DFT results

Task: estimate the r²SCAN result for the (101) surface plane of monoclinic Ag$_4$TeSe (space group P2$_1$, #4).
Answer: surface energy γ 0.26 J/m²

Task: estimate the GGA-PBEsol result for the (210) surface plane of B20 rhenium monosilicide.
Answer: surface energy γ 2.81 J/m²

Q: What does r²SCAN give for the (201) surface plane of orthorhombic SrLaAl$_3$O$_7$ (space group Cmm2, #35) (remark: may be polar)?
A: The surface energy γ is 1.50 J/m².

Task: estimate the r²SCAN result for the (111) surface plane of orthorhombic BaAg$_4$Ga$_2$ (space group Cmmm, #65).
Answer: surface energy γ 0.82 J/m²

Task: estimate the r²SCAN result for the (02$\bar{2}$1) surface plane of rhombohedral Lu$_2$Fe$_3$Al (space group R$\bar{3}$m, #166).
Answer: surface energy γ 1.75 J/m²

Q: What does r²SCAN+rVV10 give for the (11$\bar{2}$6) surface plane of rhombohedral AgPbBr$_3$ (space group R3c, #161)?
A: The surface energy γ is 0.30 J/m².

Task: estimate the r²SCAN result for the (101) surface plane of tetragonal Sc$_{16}$Al$_{47}$Si (space group I4/mmm, #139).
Answer: surface energy γ 1.30 J/m²

Task: estimate the r²SCAN+rVV10 result for the (103) surface of ReCd7In16Ge8As32 (space group I-42m).
Answer: surface energy γ 0.77 J/m²

Q: What does r²SCAN+rVV10 give for the (101) surface plane of tetragonal NaInSe$_2$ (space group I$\bar{4}$2d, #122)?
A: The surface energy γ is 0.48 J/m².

Q: What does r²SCAN give for the (212) surface plane of tetragonal Nb$_3$Mo (space group P4/mmm, #123)?
A: The surface energy γ is 2.74 J/m².

Task: estimate the r²SCAN result for the (113) surface plane of tetragonal La$_2$Ni$_4$CuGe$_3$ (space group P$\bar{4}$m2, #115) (without spin polarization).
Answer: surface energy γ 1.34 J/m²

Q: What does r²SCAN give for the (221) surface plane of tetragonal Sc$_5$Si$_4$ (space group P4$_1$2$_1$2, #92)?
A: The surface energy γ is 1.46 J/m².

Task: estimate the r²SCAN+U result for the (11$\bar{1}$) surface plane of kosmochlor (NaCrSi$_2$O$_6$).
Answer: surface energy γ 1.30 J/m²

Task: estimate the r²SCAN+rVV10 result for the (111) surface plane of orthorhombic ScGe$_3$ (space group Cmcm, #63).
Answer: surface energy γ 1.24 J/m²

Task: estimate the r²SCAN result for the (102) surface of Sr-åkermanite (Sr2MgSi2O7) (space group P-421m) (remark: perhaps lowered by a distortion).
Answer: surface energy γ 1.15 J/m²

Q: What does r²SCAN give for the (001) surface plane of monoclinic Sc$_5$HfN$_4$ (space group C2/m, #12)?
A: The surface energy γ is 1.78 J/m².